ordered Mg₀.₅Cd₀.₅Te (P4̄m2), lithium at the cadmium position
functional: the study of a defect (r2SCAN+rVV10, against HSE06's band edges, with one trapped carrier's self-interaction removed)
defect's formation energy in mid-gap, under the growth that favours it: 0.21 eV

ScZrSb (P4/nmm), (001) surface
functional: r2SCAN meta-GGA
work function: 2.75 eV